P_Ta defect at a depth of 3.7 Å in N-terminated ε-TaN(10-11) | r2SCAN+rVV10 on rescaled rev-vdW-DF2 geometries (remark: the same calculation in rev-vdW-DF2 missed its lab check on pure metals; metastable, as a structure with a displaced host atom lies lower) | E_subst for P replacing Ta, with μ(P) = E(PH3, gas) − (3/2)E(H2, gas) and μ(Ta) = E(solid Ta) per atom: 5.87 eV
F atom transfer from adsorbed AlCl3F to the Al-terminated RuAl(100) surface, leaving AlCl3* | rev-vdW-DF2 (remark: this method puts whole depositions too far uphill) | reaction energy with each species adsorbed separately: 0.38 eV
the fcc Ir(111) / 3.5 B atoms per nm² / fcc Ir(111) junction, listed from the bottom up, close-packed rows parallel, the two leads aligned | DFT (r2SCAN) (remark: an idealized interface) | net Bader charge per unit area of the B: 1.0 e/nm²
single Cu adatom on Mo(110) with Ti in a quarter of its top layer | r2SCAN+rVV10 (remark: the added element's arrangement is assumed) | nearest-neighbour distance to Mo at the preferred adsorption site: 2.54 Å | elevation above the unadsorbed surface's outermost atom at the energetically lowest site: 1.84 Å | Bader charge at the most stable site: -0.34 e | absolute Hirshfeld spin moment of the adatom at its most stable site: 0.00 Bohr magnetons
amorphous Si2N2O with 1.7 NH2, 3.4 OH and 3.4 NH per nm², etch step (*O)SiF3 + HF(g) → *OH + SiF4(g) (HF breaking the last Si-O back bond; once the site has reacted with 2 HF; the site also has a dative bond to *NH2), at the Si that starts bonded to F at 1.64, F at 1.64, F at 1.67, N at 1.75 and O at 1.77 Å, whose 1.77 Å bond breaks, 1.18 nm² cell | HSE06-D3(BJ)//r2SCAN+rVV10 (remark: its edge-sharing tetrahedra may be unusually reactive; one patch of a glass that a learned potential made; one site of one small amorphous model; other bonds change too; the reference surface relaxed to a lower form; the surface is metastable, as it has a lower form) | computed band gap Eg of the thin slab after reaction (surface states included, any gas-phase product removed): 4.96 eV | position of the slab's highest occupied electronic level after the step and loss of any gaseous product (vacuum level set to zero): -5.95 eV | vacuum-aligned lowest unoccupied level of the product slab, free of gaseous products: -0.99 eV
*AlH2 → *AlH + *H over Ru(0001) | rev-vdW-DF2 | Al-H separation at the saddle point for the dissociating bond: 2.44 Å | abs(ν_imag) at the TS, rigid slab: 443 1/cm | net atomic Bader charges summed over the adsorbate in the transition state: 0.86 e | zero-point energy correction to the forward activation energy: -0.06 eV
the reaction SiHI* → SiH* + I* on Si-terminated IrSi(011) (axes b < a < c) | harmonic transition-state theory on rev-vdW-DF2 (remark: this method missed its lab check on barriers) | 200 °C forward rate constant, log10(k/s⁻¹): 8.7 | 300 °C forward rate constant, log10(k/s⁻¹): 9.4 | 400 °C forward rate constant, log10(k/s⁻¹): 9.9 | lg(k_rev/s⁻¹) at 300 °C, site-normalised, unit coverages: 10.0
zinc-blende GaAs (F-43m), Sb on Ga's site, neutral, 1e20 defects/cm³, 300 K, relaxation-time approximation | r2SCAN + T-matrix and Boltzmann transport (remark: this method missed its lab check; rough, as its electronic state depends on the k-points) | ν at 50% cumulative κL: 2.6 THz | phonon MFP Λ at κ_cum/κL = 50%: 61 nm
Si dangling bond (backed by three O) with added Cl near the interface of nitrided SiO2 on Si(001), at a depth of 5.9 Å in amorphous SiO2 from interface 1 | hybrid DFT (HSE06) (remark: one site in one model) | spin-only total magnetic moment of the supercell, charge state 0: 0.00 Bohr magnetons | minimum bond length at the Cl atom (Cl–Si bond), charge state 0: 2.003 Å | partial charge of the chlorine atom from intrinsic atomic orbitals, charge state 0: -0.28 e
amorphous Ga-Zn oxide (Ga:Zn = 2:1), O atom (bonded to 2 Ga and 2 Zn; 3.81 Å from the defect) at an O vacancy holding one H (charge -1; as H on metal; the missing O was bonded to 3 Ga; nearest metals Ga at 1.4 Å, Ga at 1.6 Å, Ga at 2.2 Å, Ga at 3.4 Å and Zn at 3.4 Å) | DFT (r2SCAN) (remark: not checked against measurements; a learned potential made the glass; metals trap two of the electrons, and in HSE06 such forms are almost never as stable as charge +1; without the cell's charged background, about 0.2 eV higher per unit of positive charge; with the core hole its sign may differ) | O 1s BE shift (initial state only) vs. mean O BE of the defect-free film: -0.59 eV | defect-induced initial-state shift in the O 1s binding energy of the same atom: -0.17 eV
a-InGaZnO4 (low density, 5.24 g/cc), O atom (bonded to 2 In, 1 Ga and 1 Zn; 2.93 Å from the defect) at an O vacancy holding two H (charge +2; as one H on metal and a hydroxyl; the missing O was bonded to 2 Ga and 1 Zn; nearest metals Ga at 1.9 Å, Ga at 1.9 Å, Zn at 2.6 Å, In at 3.6 Å and Ga at 3.8 Å) | DFT (r2SCAN) (remark: such values missed their lab check; a learned potential made the glass) | oxygen-17 quadrupolar coupling C_Q: 2.86 MHz | asymmetry parameter η of the electric field gradient tensor: 0.47
copper (Fm-3m), atomic hydrogen adsorbed on the (111) surface, vicinal (332) face without reconstruction, 11.7 Å terraces separated by close-packed B ledges (triangular microfacets), one H per 7.6 Å of ledge, occupying an hcp hollow at the centre of the terrace and bonding to 3 terrace Cu | r2SCAN+rVV10 on rescaled PBEsol geometries (remark: not checked against measurements; sensitive to the k-mesh) | ΔE vs. lowest-energy terrace site: 0.01 eV
gas-phase ion-pair formation e⁻ + InMe2(NMe3) → InMe(NMe3)⁺ + CH3⁻ + e⁻ | PBE0-D3(BJ)//ωB97X-D3(BJ) (remark: not checked against measurements) | thermochemical threshold at 0 K: 7.65 eV
N on O's site in amorphous In-Ga-Zn oxide (In:Ga:Zn = 2:1:1), at an O site originally bonded to Ga at 1.87 Å, In at 2.05 Å, In at 2.14 Å | DD-PBE0 (remark: a learned potential made the glass; not checked against measurements, and a related check on crystals missed; a single hole may be bound too weakly; one site in one model) | effective U of the defect: 1.00 eV
monoclinic (P21/c) ZrO2 with Ca on 3.12% of the cation sites and compensating vacancies on 1.56% of the O sites, clamped to the polar phase's (001) plane at -3% biaxial strain, in its own lowest orientation, one quasi-random Zr31CaO63 cell | DFT (PBEsol) (remark: not checked against measurements) | direction-averaged clamped-strain static permittivity: 19.1 | clamped static out-of-plane κ for the long axis along the film normal and the 2-fold axis in the film plane: 16.4 | ε∞ (mean): 5.28 | minimum principal static dielectric constant (clamped, constant strain): 16.2 | middle eigenvalue of the static dielectric tensor at fixed strain: 20.0 | maximum principal static dielectric constant, strain-clamped: 21.1
amorphous In-Ga oxide (In:Ga = 1:5), O atom (neighbours Ga at 1.93 Å (which has 4 O), Ga at 2.17 Å (6 O), In at 2.19 Å (6 O), In at 2.36 Å (6 O); 2.62 Å from the defect) at an O vacancy holding two H (charge +1; as H2; the missing O was bonded to 3 Ga; nearest metals Ga at 2.2 Å, Ga at 2.2 Å, Ga at 2.5 Å, In at 3.5 Å and Ga at 3.7 Å) | HSE06 on r2SCAN geometries (remark: a learned potential made the glass; it may ionize in a larger cell; this form is never the stable one in HSE06) | s-like net spin within the atom's PAW radius: 0.005 electrons | np↑ − np↓ within the atomic PAW sphere: 0.040 electrons
gaseous GaMe(OAc), name: (acetato)(methyl)gallium | binary-encounter-Bethe (BEB) theory on Hartree-Fock orbitals with an ωB97M-V threshold (remark: not checked against measurements) | total electron ionization cross section at 50 eV: 11.3 Å² | total electron ionization cross section at 70 eV: 12.3 Å² | total electron ionization cross section at 100 eV: 12.4 Å² | total electron ionization cross section at 200 eV: 10.3 Å² | total electron ionization cross section at 500 eV: 6.43 Å² | total electron ionization cross section at 1000 eV: 4.03 Å²
(101) surface of α-cristobalite SiO2 with 4.9 OCH3 groups per nm², band of the rock of CH3 bonded to O (16 modes per cell), simulation cell of 1.6 nm² | r2SCAN+rVV10 (remark: such values missed their lab check in r2SCAN+rVV10) | lowest harmonic frequency in the band: 1175 1/cm | harmonic wave number of the uppermost mode in the band: 1216 1/cm
4H-carborundum, vanadium replacing silicon, 4H structure, k site of the Si sublattice, defect charge -1, 2 unpaired spins, 1E20 defects/cm3, scattering by free electrons and holes omitted | HSE06 (partly with r2SCAN force constants) + T-matrix and Boltzmann transport (remark: the same calculation in r2SCAN missed its lab check on dopants that give free carriers; leaves out scattering by the defect's spin or reorientation; from a small supercell, whose images affect the defect strongly) | ⟨τph-def⁻¹⟩ at 2 THz (mass difference only): 0.050 ns⁻¹ | ⟨τph-def⁻¹⟩ at 3 THz (mass difference only): 0.29 ns⁻¹ | ⟨τph-def⁻¹⟩ at 4 THz (mass difference only): 1.1 ns⁻¹ | ⟨τph-def⁻¹⟩ at 6 THz (mass difference only): 11 ns⁻¹ | ⟨τph-def⁻¹⟩ at 8 THz (mass difference only): 75 ns⁻¹ | ⟨τph-def⁻¹⟩ at 12 THz (mass difference only): 37 ns⁻¹
gaseous Ge(SiH3)2, name: bis(silyl)germanium | binary-encounter-Bethe (BEB) theory on Hartree-Fock orbitals with an ωB97M-V threshold (remark: not checked against measurements) | maximum of the total ionization cross section σ_ion(E) for electron collisions: 13.3 Å² | electron kinetic energy at the ionisation cross-section peak (E_peak): 54 eV
parallel bilayer of WS2 on MoS2 sliding from AbA BcB to AbA CaC stacking, stacking sequence read from the bottom up, capital letters denote anions, lattice-matched by strain | optB86b-vdW (remark: not checked against measurements; sensitive to the choice of valence shells) | interlayer binding energy Eb (AbA CaC stacking): 24.95 meV/Å² | activation barrier Ea for lateral sliding from the AbA CaC stacking order: 15.44 meV per unit cell | interlayer sliding barrier per unit area starting from the AbA CaC configuration: 1.780 meV/Å² | sliding barrier (out of AbA BcB stacking): 14.53 meV per unit cell | maximum interlayer shear stress for sliding out of AbA CaC stacking: 490 MPa
gas-phase dissociative electron attachment e⁻ + Si(OMe)(OEt) → Si(OEt) + OCH3⁻ | B2GP-PLYP-D3(BJ)//ωB97X-D3(BJ) (remark: not checked against measurements) | thermochemical threshold at 0 K: 3.24 eV
cubic diamond (carbon), point defect Fe_C | DD-RSH-CAM (remark: less sure for a partly filled d or f shell; this method missed its lab check) | (+/0) defect level above the top of the valence band: 0.73 eV | (+/0) defect level below the bottom of the conduction band: 4.82 eV | (0/-) defect level above the top of the valence band: 3.95 eV | (0/-) defect level below the bottom of the conduction band: 1.61 eV
HfF4(100) with one added HfF4 unit, ligand transfer F* + SiCl4 → Cl* + SiFCl3, which hands Cl to the added Hf atom (originally bonded to 6 F), 1.52 nm² cell | ωB97M-V//r2SCAN+rVV10 (remark: not checked against measurements) | adsorption energy of the unreacted molecule (negative = exothermic): -0.65 eV | overall reaction energy, separated reactants to separated products: -0.07 eV | E(adsorbed products) − E(separated reactants): -0.75 eV | energy change on desorption of the gaseous product: 0.68 eV | reaction energy with the surface in its lowest-energy configuration found, separated reactants to separated products: -0.28 eV
formation of Rh(CH2CHCH2)2* and CH2CHCH2* from Rh(CH2CHCH2)3* on rhodium (111) precovered with NH at an areal density of 3.8 × 10¹⁴ cm⁻², A = 1.57 nm² | harmonic transition-state theory on r2SCAN+rVV10//rev-vdW-DF2 (remark: the same calculation in rev-vdW-DF2 missed its lab check on clean surfaces' barriers; any barrier to entering the layer is left out; only an estimate, as no saddle converged; the slab's lower magnetic state isn't used; may be too fast, as any rise to the separated fragments isn't counted) | log10 of the probability of reaction per impinging gas molecule at 300 °C, provided the layer does not block it: 0.0
the aqueous cleavage of the Si-N bond of SiF3-NHSiH3 (a cluster model of silicon nitride) by H2SO4, 3 further explicit waters, etchant at 1 mol/L, its parts already together, associative path | r2SCAN-D4/SMD//B3LYP-D4 (remark: this method missed its lab check) | Gibbs free energy of the reactant complex relative to the separated reactants at 25 °C: 29.0 kJ/mol | ΔG of TS1 for Si-O bond formation at 25 °C with respect to the separate reactants: 40.0 kJ/mol | ΔG(INT1, adduct) at 25 °C relative to separated reactants: 30.8 kJ/mol | Gibbs free energy of the second transition state (H transfer) relative to the separated reactants at 25 °C: 29.0 kJ/mol | ΔG of the second intermediate vs. separated reactants (adduct, 25 °C): -4.1 kJ/mol | ΔG(separated reactants → product complex) at 25 °C: -37.2 kJ/mol
gas-phase reaction Co(CO)2(NO)(thf) → Co(CO)2(NO) + THF, thf: tetrahydrofuran | ωB97M-V//PBE0-D3(BJ) (remark: this method missed its lab check; spin-contaminated) | DH_298 (bond dissociation enthalpy): 70.8 kJ/mol | Gibbs free energy change of the reaction at 298 K and 1 bar: 23 kJ/mol | Gibbs free energy change of the reaction at 500 K and 1 bar: -13 kJ/mol | Gibbs free energy change of the reaction at 700 K and 1 bar: -48 kJ/mol
the gas-phase dissociation GeBrI2⁺ → GeBrI + I⁺ | ωB97M-V//ωB97X-D3(BJ) (remark: not checked against measurements) | E_diss at 0 K: 3.40 eV
atomic F adsorbed on bare Si(100), with buckled dimers (p(2×2)), coverage 0.85 per nm² | r2SCAN+rVV10 | net Bader charge of the adsorbate: -0.88 e | adsorbate-induced shift of the vacuum level: 0.12 eV | modulus of the adsorbate's Hirshfeld-projected spin magnetic moment: 0.00 Bohr magnetons
gas-phase dissociative electron attachment e⁻ + LaCl2(NEtMe) → LaCl2 + NEtMe⁻ | B2GP-PLYP-D3(BJ)//ωB97X-D3(BJ) (remark: not checked against measurements) | thermochemical threshold at 0 K: 3.23 eV
isolated C⁰–I⁰ atom pair, screened-to-unscreened ratio of the internuclear potential, for the lowest state found | scalar-relativistic r2SCAN (remark: not checked against measurements) | Coulomb screening factor for atoms 1.8 Å apart: -0.000989 | Coulomb screening factor for atoms 2 Å apart: -0.00137
an isolated pair of neutral Cr and Tc atoms, lowest electronic state found, spin-unrestricted | scalar-relativistic r2SCAN | number of excess majority-spin electrons at a distance of 0.6 Å: 3 | number of excess majority-spin electrons at a distance of 0.7 Å: 1 | number of excess majority-spin electrons at a distance of 0.8 Å: 1 | number of excess majority-spin electrons at a distance of 0.9 Å: 1 | number of excess majority-spin electrons at a distance of 1 Å: 1 | number of excess majority-spin electrons at a distance of 1.1 Å: 1